Simulation summary

| Compound | Case | Functional | Remark | ¹⁷O C_Q [MHz] |
|---|---|---|---|---|
| InGaZnO4 in a low-density amorphous state at 5.24 g/cm³ | O atom (bonded to 2 Ga and 1 Zn; 2.95 Å from the defect) at an O vacancy holding one H (charge +1; as H on metal; the missing O was bonded to 2 Ga and 1 Zn; nearest metals Ga at 1.8 Å, Zn at 2.0 Å, Ga at 2.7 Å, Zn at 3.1 Å and Zn at 3.6 Å) | HSE06 on r²SCAN geometries | such values missed their lab check; a learned potential made the glass | -5.48 |